Calculated properties

hybrid DFT (HSE06) gives the H interstitial next to a Si monovacancy in zinc-blende Si₀.₅Ge₀.₅ (chemically ordered alloy, total spin moment of 2 μ_B in the -1 charge state and 1 μ_B in the -2 charge state) (remark: the spin is unsure; from an extrapolated curve; such barriers missed their lab check, and real ones can be far lower) a classical barrier to electron trapping by the defect in charge state -1, from configuration-coordinate curves of 0.02 eV and a classical hole capture barrier at charge -2 from the configuration coordinate diagram of 1.18 eV.

r²SCAN with HSE06 band edges predicts that a substitutional Mg impurity at the Hf site in t-hafnium(IV) oxide (remark: the host's gap may be too narrow; the carriers probably lie mostly on the host's atoms) has a (2+/0) thermodynamic transition level above the valence band edge of 1.41 eV and a (2+/0) thermodynamic transition level below the conduction band edge of 4.95 eV.

PBEsol (partly with r²SCAN force constants) + T-matrix predicts that the In vacancy in zinc-blende indium monoarsenide (charge state -3) (remark: not checked against measurements; the defect's scattering is probably a little low; a charged defect's resonance can depend on the cell's size; from a small supercell, whose images affect the defect strongly; the host's gap nearly or wholly closes in this functional; a lower structure may have been missed; this charge state may not be the stable one) has a lowest phonon scattering resonance frequency (sharp or broad) from phase-shift analysis of 2.2 THz.

r²SCAN+rVV10 gives one triplet O2 molecule in Na₂Si₂O₅ glass (guest in the most stable position of one cell, its centre 2.8 Å from the nearest atom of the empty glass, nearest guest–host pair O–Na at 2.62 Å) (remark: not checked against measurements; a learned potential made the glass; the search can miss sites where the gas takes an electron or reacts) a ΔE_sol (free gas → dissolved state, negative if exothermic) of -0.26 eV and a vibrational zero-point contribution to the solution energy E_sol of 0.03 eV.

DFT (r2SCAN) gives BaTiO3 (P4mm) (tetragonal perovskite structure, in tension along [101], other stresses relaxed) (remark: in r2SCAN the structure is unstable, or nearly so, even before it's strained) a dilatation at 1% applied strain in tension of 0.7 %, a dilatation at 1.38% applied strain in tension of 1.0 %, a dilatation at 1.75% applied strain in tension of 1.3 %, a dilatation at 2.5% applied strain in tension of 1.9 %, a dilatation at 5% applied strain in tension of 3.9 % and a dilatation at 7.5% applied strain in tension of 6.1 %.

HSE06 on r²SCAN geometries predicts that an O atom (bonded to 3 In and 1 Ga at 2.00 to 2.22 Å) in amorphous In-Ga oxide (In:Ga = 2:1) (defect-free, quenched sample 5) (remark: such values missed their lab check; a learned potential made the glass) has a ¹⁷O C_Q of -2.13 MHz.

LAK on r²SCAN geometries predicts that an O atom (neighbours Ga at 1.84 Å (which has 4 O), Zn at 1.89 Å (4 O), Ga at 1.90 Å (4 O); 2.04 Å from the defect) at an O vacancy (charge +2; the missing O was bonded to 1 Ga and 2 Zn; nearest metals Zn at 1.9 Å, Ga at 2.2 Å, Zn at 2.6 Å, Ga at 3.2 Å and Ga at 3.9 Å) in amorphous Ga-Zn-O with Ga:Zn = 1:2 (remark: such values missed their lab check; a learned potential made the glass; includes a lasting rearrangement of the glass) has a ¹⁷O C_Q of 5.43 MHz and a quadrupole asymmetry parameter η of 0.81.

HISS predicts that substitutional N next to substitutional C in elemental silicon-I (net spin moment: 1 μB for charge 0, 0 μB for charge -1) (remark: such values missed their lab check) has a luminescence band width at 0 K for capture of an electron by the defect with charge 0 of 0.19 eV and a FWHM at 0 K of the luminescence from hole capture by a centre of charge -1 of 0.19 eV.

DFT (r2SCAN) gives the H interstitial next to a Te monovacancy in sphalerite-type cadmium(II) telluride (charge +1, C2v symmetry, atom: the defect's H, with 2 Cd as neighbours) a single-atom spring constant k_max along the stiffest direction with all other atoms clamped of 4.50 eV/Å², an on-site force constant along the intermediate principal axis (all other atoms fixed) of 1.60 eV/Å², a minimum principal value of the onsite force-constant tensor Φii (all other atoms clamped) of 0.95 eV/Å² and a harmonic zero-point energy difference (H minus D) of 41 meV.

r²SCAN ΔSCF on r²SCAN+rVV10 geometries gives a Cl atom (bonded to Ge, and to Ir of the surface) of intact adsorbed GeCl4 on p(2×2)-O/Ir(111) (0.25 ML, fcc hollow) (coverage 0.98 × 10¹⁴ cm⁻²) (remark: not checked against measurements; at best metastable, as a reacted form is lower) a BE(Cl 2p3/2) + Φ(adsorbate-free surface) − BE(Cl 2p3/2, Cl bonded to Ge in GeCl₄ gas) of -2.55 eV, a Cl 2p3/2 BE shift, initial-state part (adsorbate-free surface WF added, reference: Cl bonded to Ge in gas-phase GeCl₄) of 0.39 eV and an electronic relaxation part of the work-function-corrected chlorine 2p3/2 XPS shift vs. Cl attached to Ge in GeCl₄ vapour (Φ of the adsorbate-free surface added) of -2.94 eV.

r²SCAN+rVV10 gives the etch step (*N)2(*NH)SiF + HF(g) + NH3(g) → (*N)(*NH)SiF2 + *NH + NH3(g) (HF breaking the Si-N back bond (to *N), with NH3 as the proton's relay) on β-Si3N4(0001) with 6.0 F and 6.0 NH per nm² (1.50 nm² cell) (remark: the product has a lower form) a ΔZPE of reaction (isolated reactants to isolated products) of 0.13 eV.

ωB97M-V/SMD//B3LYP-D4 gives the attack of water on SiF₃-OSn(OH)₃ (a cluster representing tin silicate) that breaks the Si–O bond in aqueous solution (associative pathway in pure water, 3 extra explicit H2O) (remark: this method missed its lab check; the metal has fewer neighbors than in many solids, so may react far more easily than its film; the metal may hold too few waters; forms with a further bridge, which can be much lower, were left out) a gas-phase electronic term ΔE‡_gas of the Gibbs energy of activation at 25 °C of 62.0 kJ/mol, a continuum solvation contribution to the Gibbs energy of activation at 25 °C of -28.6 kJ/mol, a ZPE contribution to ΔG‡ at 25 °C of -2.6 kJ/mol, a thermal enthalpy contribution to the Gibbs free energy of activation at 25 °C of -7.0 kJ/mol and an entropic barrier −TΔS‡ at 25 °C of 16.3 kJ/mol.

r²SCAN+rVV10 predicts that an α-In2Se3-type monolayer of AlInSSe2 (Se-Al-S-In-Se from the bottom) (the polar form is the one with its fourfold metal below, in the reversed form with its fourfold metal above, on the polar form's lattice) (remark: not checked against measurements) has an energy difference ΔE with respect to the polar phase of 366.30 meV per 5-atom cell and a V(top vacuum) − V(bottom vacuum) of 1.742 V.

r²SCAN ΔSCF on r²SCAN+rVV10 geometries predicts that a surface Pd atom (bonded to 9 Pd, and to 2 C of the adsorbate; 0.3 Å above the adsorbate-free surface's top heavy atom) beside intact adsorbed Ru(EtCp)2 on adsorbate-free Pd(111) (coverage 0.95 × 10¹⁴ cm⁻²) (remark: its lab check passed, but had no case like this; partly dissociated, with a bond stretched by over 18%) has a Pd 3d5/2 core-level binding energy relative to EF (calibrated against one experimental peak) of 335.65 eV, a ΔBE(Pd 3d5/2) vs. the substrate peak of 0.56 eV, an initial-state Pd 3d5/2 chemical shift referenced to the substrate signal of 0.19 eV and a final-state component of the Pd 3d5/2 CLS (referenced to the substrate line) of 0.37 eV.

r²SCAN+rVV10 predicts that a shorted capacitor of tetragonal (P4mm) KNbO3 (001) between Ir(001) electrodes (16 cation planes thick, ending in NbO2 below and KO above, fcc Ir strained to fit the film, abrupt single-domain model, polarized toward the top interface) (remark: not checked against measurements; a band edge is near the Fermi level in r2SCAN+rVV10, so carriers may spill into the film) has a film-center-to-bulk ratio of out-of-plane polarization of 92 %.

DFT (r2SCAN) gives an O atom (bonded to 2 In and 1 Ga at 1.81 to 2.10 Å) in amorphous InGaZnO4 (cooled at 3 K/ps) (defect-free, quenched sample 6) (remark: such values missed their lab check; a learned potential made the glass) a ¹⁷O C_Q of 5.94 MHz and a quadrupole asymmetry parameter η of 0.18.

r²SCAN-D4//ωB97X-D3(BJ) predicts that the pre-abstraction complex for IrH(PF₃)₄ + H → Ir(PF₃)₄ + H₂ (gas phase) (2S+1 = 2) (remark: not checked against measurements; strong spin-orbit coupling is left out) has an enthalpy minus the summed enthalpies of the isolated reactants, all at 298 K of -0.4 kJ/mol.

PBEsol ΔSCF on r²SCAN+rVV10 geometries gives a surface W atom (bonded to 10 W, and to Se of the adsorbate; level with the adsorbate-free surface's top heavy atom; one of 3 alike) beside reacted H2Se (split into Se (on W) and 2 × H (on W)) on adsorbate-free W(110) (coverage 0.88 × 10¹⁴ cm⁻²) (remark: its lab check passed, but had no case like this; other products may be lower) a W 4f7/2 core-level binding energy relative to EF (calibrated against one experimental peak) of 31.24 eV and a ΔBE(W 4f7/2) vs. the substrate peak of -0.15 eV.

r²SCAN-D4/SMD//B3LYP-D4 with 12 explicit outer waters gives [GeCl(H₂O)₂]⁺(aq) + Cl⁻(aq) ⇌ [GeCl₂(H₂O)](aq) + H₂O (remark: the same calculation in ωB97M-V/SMD missed its lab check; the method's mean absolute error on like measurements is 2.9 log units) a log10 K_assoc at T = 25 °C of -1.4.

DFT (r2SCAN) predicts that an In atom (bonded to 5 O; 3.66 Å from the defect) at interstitial H (charge -1; as a hydroxyl; nearest metals Ga at 2.3 Å, In at 2.6 Å, In at 2.7 Å, Ga at 2.7 Å and Ga at 2.7 Å) in amorphous In-Ga-O with In:Ga = 1:1 (remark: such values missed their lab check, which had only other elements; a learned potential made the glass; metals trap two of the electrons, and in HSE06 such forms are almost never as stable as charge +1; includes a lasting rearrangement of the glass; the sign means little, as η is near 1) has a nuclear quadrupole interaction constant C_Q(¹¹⁵In) of -219 MHz and a quadrupole asymmetry parameter η of 0.91.

r²SCAN+rVV10 on rescaled rev-vdW-DF2 geometries gives an isolated Ta impurity on an outermost-layer site of the (0001) surface of ferromagnetic Co (remark: the same calculation in rev-vdW-DF2 missed its lab check on pure metals) a Ta_Co defect formation energy (μ_Ta from solid Ta, μ_Co from ferromagnetic bulk Co) of 0.58 eV and a solute segregation energy (zero at the corresponding site 4.0 Å deep, negative where this site is more stable) of 0.06 eV.

transition-state theory with Eckart tunneling on ωB97M-V//ωB97X-D3(BJ) gives the gas-phase protolysis Rh(EtCp)(chd) + CH3OH → Rh(CH3O)(chd) + EtCpH (EtCpH: 1-ethylcyclopentadiene, chd: 1,3-cyclohexadiene) (remark: this method missed its lab check on rates) a log10 per-collision reaction probability (HPL, 100 °C) of -24.3, a log10 per-collision reaction probability (HPL, 200 °C) of -20.1, a log10 per-collision reaction probability (HPL, 300 °C) of -17.5 and a log10 per-collision reaction probability (HPL, 400 °C) of -15.7.

DFT (r2SCAN) predicts that Mn on P's site in MoP (P-6m2) (rich limits set by the pure elements or spontaneous vacancies, ignoring other compounds) (remark: not checked against measurements) has a solution energy of Mn under Mo-rich conditions, relative to bulk Mn of 1.64 eV and a solution energy of Mn under P-rich conditions, relative to bulk Mn of 3.05 eV.

hybrid DFT (HSE06) gives a substitutional Si impurity at the As site next to a substitutional Cu impurity at the Ga site in zinc-blende gallium monoarsenide (ground-state configuration in each charge state) (remark: the pair may not be bound) a (-1/-2) charge transition level above the VBM at -1.5% hydrostatic volume change of 0.751 eV, a (-1/-2) charge transition level above the VBM at +1.5% hydrostatic volume change of 0.720 eV, a charge transition level ε(-1/-2) relative to the VBM at -2% biaxial strain in the (001) plane, most favorable defect orientation of 0.722 eV, a charge transition level ε(-1/-2) relative to the VBM at +2% biaxial strain in the (001) plane, most favorable defect orientation of 0.608 eV, a thermodynamic transition level (-1/-2) relative to the valence band maximum, uniaxial stress along [110] giving -1% strain, energetically preferred orientation of 0.714 eV and a thermodynamic transition level (-1/-2) relative to the valence band maximum, uniaxial stress along [110] giving +1% strain, energetically preferred orientation of 0.716 eV.

r²SCAN+rVV10 predicts that the etch step (*O)SiF3 + HCl(g) → *OH + SiClF3(g) (HCl breaking the last Si-O back bond; once the site has reacted with 2 HF) on amorphous SiO2 with 1.4 free OH per nm² (at the Si that starts bonded to F at 1.56, F at 1.57, F at 1.58 and O at 1.59 Å, whose 1.59 Å bond breaks, 1.45 nm² cell) (remark: one patch of a glass that a learned potential made; one site of one small amorphous model; the surface is metastable, as it has a lower form) has a new O-H bond length in the product of 0.96 Å.

optB88-vdW//rev-vdW-DF2 predicts that surface decomposition of CH₃C(CH₃)N* to CH₃C(CH₂)N* + H* on the Al termination of NiAl(100) (remark: not checked against measurements) has an energy change of the surface reaction, each species adsorbed on its own of -0.49 eV.

DFT (LDA) gives cubic rocksalt (B1) ZnO with sodium and aluminum substituting 4.17% and 4.17% of the cations, respectively (cell and ions relaxed to zero stress, single Zn₄₄Na₂Al₂O₄₈ SQS cell) (remark: not checked against measurements) an a-axis lattice parameter of 4.212 Å.

DFT (r2SCAN) predicts that a Si dangling bond (backed by two C and one N) with an added S near the nitrided SiO₂/4H-SiC(11-20) interface (0.7 Å into the 4H-SiC from interface 2) (remark: one site in one model; a lower structure may be missing; the same calculation in HSE06 missed its lab check) has a Fermi level above the 4H-SiC VBM at which charge states 0 and -1 have equal formation energy of 1.04 eV.

DFT (r2SCAN) predicts that an O atom (bonded to 3 In and 1 Zn at 2.05 to 2.23 Å) (the higher in coupling of 2 such) in amorphous In-Zn oxide (In:Zn = 5:1) (defect-free, quenched sample 7) (remark: such values missed their lab check; a learned potential made the glass) has a ¹⁷O C_Q of -1.78 MHz and a quadrupole asymmetry parameter η of 0.81.

hybrid DFT (HSE06) gives the Ar interstitial in rutile germanium(IV) oxide (each chemical potential set to the energy per atom of the pure element) (remark: a lower state may be missing; the guest may have taken a host atom's site; not checked against measurements) a defect formation energy with EF halfway between the VBM and CBM of 11.13 eV, a favoured charge state with the Fermi energy at the middle of the band gap of 2 e and an E_form at the VBM (q = +2) of 7.35 eV.

HSE06 on r²SCAN geometries gives an In atom (neighbours O at 2.02, 2.04, 2.29, 2.30 and 2.31 Å; nearest metal Zn at 3.11 Å; 5.12 Å from the defect) at an O vacancy with one H 2.7 Å away (charge 0; as H on metal; the missing O was bonded to 3 In; the metals nearest to the vacant site are In at 1.7 Å, Zn at 2.4 Å, In at 2.5 Å, Zn at 2.5 Å and Zn at 3.2 Å) in amorphous In-Zn-O with In:Zn = 2:1 (remark: not checked against measurements; a learned potential made the glass; the structure isn't a minimum in HSE06; it may ionize in a larger cell; this method's Ga and In couplings were 30 to 70% too small in two measured radicals; the isotropic part lacks core polarization; this form is never the stable one in HSE06) an isotropic hyperfine constant A_iso of ¹¹⁵In of 20.7 MHz, a principal ¹¹⁵In hyperfine coupling constant of least magnitude of 20.3 MHz, a ¹¹⁵In A-tensor principal value (middle by absolute value) of 20.4 MHz and a principal ¹¹⁵In hyperfine coupling constant of greatest magnitude of 21.4 MHz.

rev-vdW-DF2 predicts that Al(MeCp)(CH3)2 adsorbed on Al-terminated D023-ZrAl3(110) (remark: this method missed its lab check on binding energies; some starts fell apart, so it may be short-lived) has a harmonic Gibbs free energy of adsorption at 10 Pa and 200 °C of -0.06 eV, a harmonic Gibbs free energy of adsorption at 10 Pa and 300 °C of 0.25 eV and a harmonic Gibbs free energy of adsorption at 10 Pa and 400 °C of 0.55 eV.